First-principles data

formula & functional & remark & forward barrier E$_{a}$,fwd, referenced to the adsorbed reactant [eV] \\
\hline
the reaction CH2CHC* → CHCHC* + H* on Ru(10-11) & optB88-vdW//rev-vdW-DF2 & the same calculation in rev-vdW-DF2 missed its lab check & 0.37 \\